compound & symmetry & functional & ACFDT-RPA exfoliation energy E$_{exf}$ [meV/Å²] \\
\hline
AlSiSe & R-3m, rhombohedral & the RPA on parting layers (on PBEsol's orbitals, with r2SCAN+rVV10's spacing and relaxation) & 12.7 \\
W$_2$ZrO$_8$ & P-3m1, trigonal & the RPA on parting layers (on PBEsol's orbitals, with optB86b-vdW's spacing and relaxation) & 27.4 \\
rhombohedral Bi$_2$Se$_3$ & - & the RPA on parting layers (on PBEsol's orbitals, with rev-vdW-DF2's spacing and relaxation) & 17.5 \\
MgSHI & P6$_3$mc, hexagonal & the RPA on parting layers (on PBEsol's orbitals, with r2SCAN+rVV10's spacing and relaxation) & 17.1 \\
α-GeSe & - & the RPA on parting layers (on PBEsol's orbitals, with r2SCAN+D4's spacing and relaxation) & 28.5 \\
Ac$_2$PbI$_2$ & R-3m, rhombohedral & the RPA on parting layers (on PBEsol's orbitals, with r2SCAN+rVV10's spacing and relaxation) & 8.3 \\
CaB$_2$N$_2$H$_{10}$ & C2, monoclinic & the RPA on parting layers (on PBEsol's orbitals, with r2SCAN+rVV10's spacing and relaxation) & 11.0 \\
BaTl$_2$O$_2$ & R-3m, rhombohedral & the RPA on parting layers (on PBEsol's orbitals, with r2SCAN+U+rVV10's spacing and relaxation) & 18.2 \\
ZrCdBr$_6$ & P-31c, trigonal & the RPA on parting layers (on PBEsol's orbitals, with r2SCAN+rVV10's spacing and relaxation) & 10.6 \\
Bi$_2$Pb$_2$Po$_2$S$_3$ & P-3m1, trigonal & the RPA on parting layers (on PBEsol's orbitals, with r2SCAN+rVV10's spacing and relaxation) & 20.4 \\
SnSO$_4$ & P-1, triclinic & the RPA on parting layers (on PBEsol's orbitals, with r2SCAN+rVV10's spacing and relaxation) & 15.2 \\
SnBiO$_2$Br & I4mm, tetragonal & the RPA on parting layers (on PBEsol's orbitals, with r2SCAN+rVV10's spacing and relaxation) & 23.9 \\
SnHPO$_3$ & P2$_1$/c, monoclinic & the RPA on parting layers (on PBEsol's orbitals, with r2SCAN+rVV10's spacing and relaxation) & 14.4 \\
tetragonal BiLaOS$_2$ & - & the RPA on parting layers (on PBEsol's orbitals, with r2SCAN+D4's spacing and relaxation) & 32.9 \\
AgP$_3$Se$_6$ & C2, monoclinic & the RPA on parting layers (on PBEsol's orbitals, with r2SCAN+D4's spacing and relaxation) & 16.5 \\
In$_2$Mg$_2$S$_5$ & P-3m1, trigonal & the RPA on parting layers (on PBEsol's orbitals, with r2SCAN+rVV10's spacing and relaxation) & 13.5 \\
HfTeSe4 & P2/m & the RPA on parting layers (on PBEsol's orbitals, with r2SCAN+D4's spacing and relaxation) & 17.6 \\
β-HfNBr & R-3m, rhombohedral & the RPA on parting layers (on PBEsol's orbitals, with r2SCAN+rVV10's spacing and relaxation) & 12.9 \\